DFT results

Calculations on a Sr atom occupying a Hf lattice site (SrHf) in baddeleyite-type HfO₂ (net spin 1 μB at charge -1 and 0 μB at charge -2) with DD-r²SCAN (remark: one charge is never the lowest (negative U)) yield a mass-weighted atomic displacement between the relaxed -1 and -2 charge states of 3.60 amu^½ Å and a maximum displacement of any atom between the q = -1 and q = -2 geometries of 0.26 Å. Calculations on Zr on Si's site next to interstitial F in alpha-quartz SiO2 (P3221) (charge -1, atom: Zr with 4 O at 1.97 to 2.02 Å and 1 F at 2.01 Å, part of the defect) with r²SCAN ΔSCF (remark: such values missed their lab check, which had only other elements) yield a Zr 3d core-level binding energy shift relative to substitutional Zr on the Si site in charge state 0 of -1.29 eV, an initial-state contribution to the Zr 3d core-level shift relative to substitutional Zr on the Si site in charge state 0 of -1.29 eV and a final-state screening term in ΔE_B(Zr 3d) relative to Zr_Si(q = 0) of 0.00 eV. Calculations on an In atom (bonded to 5 O and 1 H; to 6 O without the defect; 2.00 Å from the defect) at an O vacancy holding one H (charge -1; as H on metal; the missing O was bonded to 3 In and 1 Zn; nearest metals In at 1.7 Å, In at 2.3 Å, In at 2.5 Å, In at 2.5 Å and Zn at 3.5 Å) in amorphous In-Zn oxide (In:Zn = 1:1) with DFT-r2SCAN (remark: such values missed their lab check, which had only other elements; a learned potential made the glass; it may ionize in a larger cell; metals trap two of the electrons, and in HSE06 such forms are almost never as stable as charge +1) yield a ¹¹⁵In nuclear quadrupole coupling constant (C_Q) of 124 MHz and an EFG asymmetry parameter η of 0.38. With CCSD(T)//ωB97X-D3(BJ), we obtain for the gas-phase reaction e + C₂HF → C₂H + F⁺ + 2e (parent molecule: fluoroacetylene) a thermochemical threshold E_th(0 K) of 22.85 eV. Calculations on an interstitial nitrogen impurity just beneath the (100) face of copper (1.7 N atoms/nm², most stable site up to 2.15 Å deep) with r²SCAN+rVV10 on rescaled rev-vdW-DF2 geometries (remark: the same calculation in rev-vdW-DF2 missed its lab check on pure metals) yield an energy change on absorbing one nitrogen atom from NH₃ gas, leaving 3/2 H₂ in the gas phase (negative if energy is released) of 3.25 eV and an energy with respect to surface-adsorbed N of 1.96 eV. With scalar-relativistic MP2, we obtain for an isolated pair of neutral In and Pb atoms (lowest electronic state found, head-on collision, by centre-of-mass energy) (remark: not checked against measurements) a distance of closest approach r_0 at E = 300 eV of 1.034 Å. Calculations on a vacancy (VGe) in diamond-cubic Ge (Fd3̄m) (at the measured lattice, charge -3, spin 1/2, about C1 symmetry, nucleus: Ge with 4 Ge at 2.46 to 2.52 Å, 5.63 Å from the atom with the most spin) with DFT-HSE06 (remark: probably depends on the cell's size; sensitive to the k-mesh; the isotropic part lacks core polarization) yield a smallest-magnitude principal value of the ⁷³Ge hyperfine tensor of -6.02 MHz, a principal HFCC A(⁷³Ge), intermediate in magnitude of -6.09 MHz and a principal component of A(⁷³Ge) with the largest absolute value of -9.01 MHz. Calculations on the electron-induced ion-pair dissociation of gaseous CoH(CO) into CO⁺ and CoH⁻ with r²SCAN-D4//ωB97X-D3(BJ) (remark: not checked against measurements; the double hybrid and the other functionals disagree; a ground state's spin is unsure) yield a thermochemical threshold E_th(0 K) of 15.03 eV. Calculations on the reaction Al(N(CH3)2)3I* → Al(N(CH3)2)2I* + N(CH3)2* on Al-terminated γ-TiAl(110) with harmonic transition-state theory on rev-vdW-DF2 (remark: this method missed its lab check on barriers) yield a base-10 logarithm of the forward reaction rate constant in s⁻¹ at 200 °C of 7.6, a base-10 logarithm of the forward reaction rate constant in s⁻¹ at 300 °C of 8.5, a base-10 logarithm of the forward reaction rate constant in s⁻¹ at 400 °C of 9.2 and a log10 of the reverse rate constant in s⁻¹ at 300 °C, per site at unit coverages of 1.9. Calculations on H₃PO₄-assisted hydrolysis of the B-O bond in B(OH)₂-OSi(OH)₃ (a borosilicate glass cluster model) in aqueous solution (3 further explicit waters, etchant at 1 mol/L, associative path) with ωB97M-V/SMD//B3LYP-D4 (remark: this method missed its lab check) yield an electronic energy of the pre-reaction complex with respect to the separated reactants of -46.3 kJ mol⁻¹, a ΔE_elec of TS1 (B-O formation) vs. separated reactants of -34.0 kJ mol⁻¹, an electronic energy of INT1 (adduct) relative to the isolated reactants of -43.5 kJ mol⁻¹, a ΔE_elec of transition state TS2 (2-fold H transfer) vs. separated reactants of -10.1 kJ mol⁻¹, an INT2 (adduct) electronic energy relative to infinitely separated reactants of -13.3 kJ mol⁻¹ and an electronic energy of the boron–oxygen bond cleavage transition state (TS3) referenced to the infinitely separated reactants of -11.2 kJ mol⁻¹. With DFT-r2SCAN, we obtain for S on O's site in wurtzite ZnO (P63mc) (remark: this charge state isn't settled) a closest sulfur–oxygen distance, charge state +2 of 1.75 Å and a sulfur displacement from the lattice site in the +2 charge state of 0.49 Å. Calculations on an isolated neutral Ca–La atom pair (lowest electronic state found, relative to the separate atoms) with scalar-relativistic CCSD(T) (remark: not checked against measurements) yield an interaction energy ΔE_int at 1.5 Å of 30.02 eV, an interaction energy ΔE_int at 1.6 Å of 21.76 eV, an interaction energy ΔE_int at 1.8 Å of 11.13 eV, an interaction energy ΔE_int at 2 Å of 5.741 eV and an interaction energy ΔE_int at 2.6 Å of 1.034 eV. Calculations on the gas-phase dissociative electron attachment e⁻ + SiPhF2 → SiPhF⁻ + F with ωB97M-V//ωB97X-D3(BJ) (remark: not checked against measurements) yield a thermochemical threshold E_th(0 K) of 4.15 eV. With PBEsol on HSE06 geometries, we obtain for the model's 10 Si atoms bonded to two O and two Si in the Si in a stack of SiO₂-covered Si(001) strained by 1.5% in biaxial compression (remark: atoms' shifts narrowly missed their lab check; one small model of the interface; the frozen core made Si's shifts 12% too large in test molecules) a mean Si 2p chemical shift (initial state) from the average binding energy in the bulk-like Si region of 0.97 eV, a minimum initial-state ΔBE(Si 2p) vs. mean line in the Si interior of 0.54 eV and a Si 2p ΔBE_max (initial state, vs. Si-interior mean) of 1.21 eV. Calculations on an O vacancy in amorphous InGaZnO4 of low density (5.53 g/cm³) (mean over samples, Fermi level at the conduction band minimum, against ½O2) with DFT-HSE06 (remark: a learned potential made the glass; not checked against measurements) yield a formation energy of the energetically most favourable site, charge +2 of 2.50 eV and a formation energy of the energetically most favourable site, charge 0 of 2.46 eV. With B2GP-PLYP-D3(BJ)//ωB97X-D3(BJ), we obtain for dissociative electron ionisation of an isolated MnO molecule into Mn⁺, neutral O and 2 outgoing electrons (remark: not checked against measurements) a thermochemical threshold E_th(0 K) of 10.58 eV. With DFT-r2SCAN, we obtain for sphalerite-structure AlN:Sc (29.2 at.% of cations) (stress-free, one quasi-random Al34Sc14N48 cell) an a of 4.517 Å. Calculations on a freestanding anatase (I41/amd) TiO₂ (001) slab with 5 cation layers (bare) with HSE06 on r²SCAN+rVV10 geometries (remark: not checked against measurements; the k-mesh can miss a band edge) yield an ionisation energy (mean of both faces) of 7.45 eV, an EA (average of both surfaces) of 4.10 eV and a calculated band-gap energy (counting any surface states) of 3.35 eV. Calculations on a single iridium adatom at a close-packed step of W(110) with r²SCAN+rVV10 (remark: this method missed its lab check on metal adatoms; the slab's magnetism may be an artefact) yield a step-foot adsorption energy, E_ads = E(slab+atom) − E(slab) − E(atom) of -8.007 eV. Calculations on the aqueous cleavage of the In-O bond of In(OH)2(H2O)-OGa(OH)2(H2O) (a cluster model of an oxide of In, Ga, Zn or Sn, such as IGZO or ITO) by HF (3 further explicit waters, etchant at 1 mol/L, a path on which the metal first binds the new group) with PBE0-D3(BJ)/SMD//B3LYP-D4 (remark: this method missed its lab check; includes the metal's uptake of water; the metal may hold too few waters; forms with a further bridge, which can be much lower, were left out) yield a complexation free energy at 25 °C (reactant complex minus separated reactants) of -58.0 kJ mol⁻¹, a G(TS1) − G(separated reactants) for In-F formation and In-O cleavage at 25 °C of -17.3 kJ mol⁻¹, a relative free energy of the pre-cleavage intermediate carrying a new non-aqua ligand on the metal (25 °C, sum of isolated reactants set to zero) of -64.8 kJ mol⁻¹, a G(TS2) − G(separated reactants) for the In–O bond-breaking step at 25 °C of -30.3 kJ mol⁻¹ and a G_rel of the product complex (25 °C, reference: infinitely separated reactants) of -44.5 kJ mol⁻¹. With r²SCAN-D4//ωB97X-D3(BJ), we obtain for gas-phase Ni(PF₃)⁺ production via e⁻ + Ni(PF₃)₂ → Ni(PF₃)⁺ + PF₃ + 2e⁻ (remark: not checked against measurements) a thermochemical threshold E_th(0 K) of 9.62 eV. Calculations on H at an interstitial site in amorphous Ga-Zn oxide (Ga:Zn = 1:2 at. ratio) with DFT-HSE06 (remark: a learned potential made the glass; not checked against measurements; the RPA puts such levels lower in energy; some of its traps are shallow in r2SCAN, and may ionise in a larger cell) yield a site-to-site variation (standard deviation) of the +1/-1 defect level of 0.16 eV and a standard deviation over sites of the transition level ε(+1/-1), including any exothermic hop at each charge of 0.17 eV. Calculations on an In atom (with a share of the trapped electrons; neighbours O at 2.07, 2.11 and 2.14 Å; H at 2.40 Å; nearest metal In at 2.79 Å; 2.09 Å from the defect) at an O vacancy holding one H (charge -1; as H on metal; the missing O was bonded to 2 In and 2 Zn; nearest metals Zn at 2.0 Å, Zn at 2.1 Å, In at 2.1 Å, In at 2.3 Å and In at 3.7 Å) in amorphous In-Ga-Zn oxide (In:Ga:Zn = 5:1:6) with DFT-r2SCAN (remark: such values missed their lab check, which had only other elements; a learned potential made the glass; metals trap two of the electrons, and in HSE06 such forms are almost never as stable as charge +1; includes a lasting rearrangement of the glass) yield a ¹¹⁵In nuclear quadrupole coupling constant (C_Q) of -275 MHz and an EFG asymmetry parameter η of 0.20. With r²SCAN+rVV10, we obtain for N2 substituting for Se in freestanding monolayer 2H-WSe2 a stable defect charge q (E_F = midgap) of 0.00 e.